DFT (PBE) predicts that silica sodalite (SiO₂) (Im3̄m) has a density of 1.64 g/cm³, an energy above competing phases of 10 meV/atom and a cohesive energy of 6.38 eV/atom. As measured, SiO2 (crystalline silica) has a density of 2.66 g/cm³. As measured, SiO2 (phase not stated) has a cohesive energy of 6.25 eV per atom (from heats of formation and atomization).
r²SCAN+U gives Cr3O8 (P-3) a density of 3.09 g/cm³.
r²SCAN+rVV10 predicts that K₂Ti₅O₈N₂ (C2/m) has a density of 3.68 g/cm³ and a cohesive energy of 6.21 eV/atom.
r2SCAN meta-GGA predicts that Cs2RbAg3Sb2 (R-3m) has a density of 5.15 g/cm³, an energy above competing phases of 30 meV/atom and a cohesive energy of 2.38 eV/atom.
r²SCAN+U predicts that MnO2 (Pnma) has a density of 5.09 g/cm³ and an energy above competing phases of -69 meV/atom. As measured, MnO2 (pyrolusite, P42/mnm) has a density of 5.03 g/cm³ (298 K).
r²SCAN+rVV10 predicts that zincblende CdO has a density of 6.61 g/cm³, an energy above competing phases of 131 meV/atom and a cohesive energy of 3.27 eV/atom. When CdO (Fm-3m) is measured, the cohesive energy is 147.5 kcal/mol (atomization energy per formula unit). When CdO (rock-salt, Fm-3m) is measured, the density is 8.15 g/cm³.
r²SCAN+rVV10 predicts that Cs₂NaBiCl₆ (P3̄m1) has a density of 3.79 g/cm³ and a cohesive energy of 3.22 eV/atom.
r2SCAN meta-GGA gives KPF₆ (R3̄) a density of 2.95 g/cm³, an energy above competing phases of -194 meV/atom and a cohesive energy of 4.21 eV/atom. Experimentally, KPF6 (phase not stated) has a density of 2.55 g/cm³ (298 K).
r2SCAN meta-GGA predicts that Ca2Al2(B2O5)(BO3)2 (C2/c) has a density of 3.28 g/cm³, an energy above competing phases of 73 meV/atom and a cohesive energy of 6.51 eV/atom.
r2SCAN meta-GGA gives Na₁₂BaSr₄ (P6̄m2) a density of 1.67 g/cm³, an energy above competing phases of 30 meV/atom, a cohesive energy of 1.28 eV/atom and a states at Fermi level of 0.71 per eV per atom.
r2SCAN meta-GGA gives CoZnGe (F4̄3m) a density of 7.60 g/cm³, a cohesive energy of 3.28 eV/atom and a states at Fermi level of 0.697 per eV per atom.
DFT (PBE) predicts that LiPdHg₂Bi₂ (P4₂22) has a density of 11.25 g/cm³, an energy above competing phases of 45 meV/atom, a cohesive energy of 1.99 eV/atom and a states at Fermi level of 0.36 per eV per atom.